Crystal  Space group  Method  Result  experiment
MnAu2  I4/mmm  DFT (r2SCAN)  electronic density of states near the Fermi level (within about 0.4 eV) 0.325 states/eV per atom; DOS spin polarization near EF -8.93 %; maximum local spin moment 4.168 Bohr magnetons  ordered moment 3 μB (CaC2 type, for Mn)
rutile ruthenium oxide  -  rev-vdW-DF2  electronic density of states near the Fermi level (within about 0.4 eV) 0.644 states/eV per atom  -